Calculated properties

DFT (r2SCAN) predicts that rhombohedral Pt₁₃Ag₁₃B in R3 has a formation enthalpy of -0.07 eV/atom. DFT (r2SCAN) predicts that monoclinic Pd₁₅PtGe₅Te₆ in Cm has a magnetization M of 0.00 μ_B/atom. r2SCAN+rVV10 gives the (101̄0) facet of trigonal (NH₄)₂W₃(S₂)₆S in P31m (against: water) an ionization energy (IE) calculated with a semilocal XC functional of 4.98 eV and an electron affinity (semilocal DFT) of 3.12 eV. RPBE predicts that the (1 5 1) facet of orthorhombic ErRu₂H₅ in Cmmm has a ΔE_H (RPBE) of -0.05 eV.